r2SCAN+rVV10 run on α-cristobalite SiO2(101) with a single-silanol density of 4.9 nm⁻², band of the O-H stretch of hydrogen-bonded OH bonded to Si (the lower in wavenumber of 2 such; one mode per cell) at the reacting site after the step O-H* + SiMe3(OMe) → O-SiMe2(OMe)* + CH4, A_cell = 1.6 nm² (remark: such values missed their lab check in r2SCAN+rVV10; the product may have lower forms; rough for a hydrogen-bonded group) finished: anharmonic frequency (Morse estimate) = 3182 cm^-1
r2SCAN+rVV10 run on β-Si3N4(0001) covered with NH2 (6.0 nm⁻²) and NH (6.0 nm⁻²), band of the antisymmetric N-H stretch of weakly hydrogen-bonded NH2 bonded to Si (one mode per cell) at the reacting site before the step N-HfCl(NH2)2* + NH3 → N-Hf(NH2)3* + HCl (earlier: HfCl4 binds at N-H and loses Cl as HCl, then NH3 replaces the grafted group's Cl with NH2, releasing HCl (twice)), A_cell = 1.5 nm² (remark: such values missed their lab check in r2SCAN+rVV10; rough for a hydrogen-bonded group) finished: anharmonic frequency (Morse estimate) = 3433 cm^-1
r2SCAN+rVV10 run on InGaZnO4 (amorphous, surface OH: 6.9 nm⁻²), band of the O-H stretch of weakly hydrogen-bonded OH bonded to Ga (one mode per cell) at the reacting site before the step O-H* + SiH3(NiPr2) → O-SiH3* + HNiPr2, A_cell = 1.2 nm² (remark: such values missed their lab check in r2SCAN+rVV10; one small patch, and a learned potential made the glass; rough for a hydrogen-bonded group) finished: anharmonic frequency (Morse estimate) = 3491 cm^-1